| compound | symmetry | theory | result |
|---|---|---|---|
| MnZrP | P-62m | r²SCAN+SOC | magnetic anisotropy constant 0.011 MJ/m³; magnetic anisotropy energy 0.0031 meV per magnetic atom |
| KV(SO4)2 | R-3 | r²SCAN+SOC | magnetic anisotropy constant -0.11 MJ/m³; magnetic anisotropy energy -0.11 meV per magnetic atom |
| Ni5Pt4Cu | C2/m | r²SCAN+SOC | magnetic anisotropy constant 0.11 MJ/m³; magnetic anisotropy energy 0.018 meV per magnetic atom |
| MoSe2Cl12 | Fdd2 | r²SCAN+SOC | magnetic anisotropy constant 0.48 MJ/m³; magnetic anisotropy energy 1.2 meV per magnetic atom |
| Pt3Rh2Ni4 | C2/m | r²SCAN+SOC | magnetic anisotropy constant 1.65 MJ/m³; magnetic anisotropy energy 0.20 meV per magnetic atom; magnetic anisotropy field 6.3 T; magnetic hardness parameter 2.20; bound on the energy product 85 kJ/m³ |
| GaCoCu2 | P4/mmm | r²SCAN+SOC | magnetic anisotropy constant 0.74 MJ/m³; magnetic anisotropy energy 0.22 meV per magnetic atom; magnetic anisotropy field 4.5 T; magnetic hardness parameter 2.33; bound on the energy product 34 kJ/m³ |
| AgNi3O | Pm-3m | r²SCAN+SOC | magnetic anisotropy constant 0.41 MJ/m³; magnetic anisotropy energy 0.048 meV per magnetic atom |
| Rb2VCl4F | P4/mmm | r²SCAN+SOC | magnetic anisotropy constant 0.048 MJ/m³; magnetic anisotropy energy 0.065 meV per magnetic atom |
| GaMnSc | Imma | r²SCAN+SOC | magnetic anisotropy constant 0.048 MJ/m³; magnetic anisotropy energy 0.016 meV per magnetic atom |
| WFeO4Cl | P4/nmm | r²SCAN+SOC | magnetic anisotropy constant -1.04 MJ/m³ |
| MnCo2ZnN | P4/mmm | r²SCAN+SOC | magnetic anisotropy constant -0.95 MJ/m³; magnetic anisotropy energy -0.11 meV per magnetic atom |
| Co4Fe5 | I4/mmm | r²SCAN+SOC | magnetic anisotropy constant 0.41 MJ/m³; magnetic anisotropy energy 0.029 meV per magnetic atom; magnetic anisotropy field 0.42 T; magnetic hardness parameter 0.29; bound on the energy product 670 kJ/m³ |
| CrOF | Cmcm | r²SCAN+SOC | magnetic anisotropy constant 0.017 MJ/m³; magnetic anisotropy energy 0.0041 meV per magnetic atom |
| TaV3Mn4 | Pmmm | r²SCAN+SOC | magnetic anisotropy constant 0.72 MJ/m³; magnetic anisotropy energy 0.070 meV per magnetic atom |
| ReLi2O3 | R-3c | r²SCAN+SOC | magnetic anisotropy constant -23.9 MJ/m³; magnetic anisotropy energy -7.8 meV per magnetic atom |
| Ni2Pt4Cu3 | C2/m | r²SCAN+SOC | magnetic anisotropy constant 1.45 MJ/m³; magnetic anisotropy energy 0.54 meV per magnetic atom; magnetic anisotropy field 14 T; magnetic hardness parameter 5.14; bound on the energy product 14 kJ/m³ |
| Zn2Ir2Co2TaZr | P-4m2 | r²SCAN+SOC | magnetic anisotropy constant -3.95 MJ/m³; magnetic anisotropy energy -1.4 meV per magnetic atom |
| Ir2FeSi | P4/mmm | r²SCAN+SOC | magnetic anisotropy constant 0.54 MJ/m³; magnetic anisotropy energy 0.18 meV per magnetic atom |
| Au3Cr | P63/mmc | r²SCAN+SOC | magnetic anisotropy constant -0.63 MJ/m³; magnetic anisotropy energy -0.27 meV per magnetic atom |
| InPt6Fe | P4/mmm | r²SCAN+SOC | magnetic anisotropy constant 0.27 MJ/m³; magnetic anisotropy energy 0.21 meV per magnetic atom |
| ScV2O4 | I41/amd | r²SCAN+SOC | magnetic anisotropy constant -0.44 MJ/m³; magnetic anisotropy energy -0.11 meV per magnetic atom |
| Co4Mn3V | I4/mmm | r²SCAN+SOC | magnetic anisotropy constant -0.094 MJ/m³; magnetic anisotropy energy -0.0069 meV per magnetic atom |
| GaRh4Fe3 | P4/mmm | r²SCAN+SOC | magnetic anisotropy constant -0.18 MJ/m³; magnetic anisotropy energy -0.039 meV per magnetic atom |
| In5Fe2Zr4 | P2/m | r²SCAN+SOC | magnetic anisotropy constant 0.029 MJ/m³; magnetic anisotropy energy 0.021 meV per magnetic atom |
| Zn2Co6CN | P4/mmm | r²SCAN+SOC | magnetic anisotropy constant 0.067 MJ/m³; magnetic anisotropy energy 0.0071 meV per magnetic atom |
| AlNi14As | P4/mmm | r²SCAN+SOC | magnetic anisotropy constant 0.034 MJ/m³; magnetic anisotropy energy 0.0031 meV per magnetic atom |
| RhFeSc2 | P4/mmm | r²SCAN+SOC | magnetic anisotropy constant -0.19 MJ/m³; magnetic anisotropy energy -0.077 meV per magnetic atom |
| Ni9VTi2 | P4/mmm | r²SCAN+SOC | magnetic anisotropy constant -0.015 MJ/m³; magnetic anisotropy energy -0.013 meV per magnetic atom |
| CoMn4V5 | P4/mmm | r²SCAN+SOC | magnetic anisotropy constant -0.32 MJ/m³; magnetic anisotropy energy -0.026 meV per magnetic atom |
| SnMn2MoN | P4/mmm | r²SCAN+SOC | magnetic anisotropy constant 0.62 MJ/m³; magnetic anisotropy energy 0.13 meV per magnetic atom |
| Pt2Fe | Cmcm | r²SCAN+SOC | magnetic anisotropy constant 0.039 MJ/m³; magnetic anisotropy energy 0.010 meV per magnetic atom |
| ZrMnSe3 | P21/m | r²SCAN+SOC | magnetic anisotropy constant 0.053 MJ/m³; magnetic anisotropy energy 0.039 meV per magnetic atom |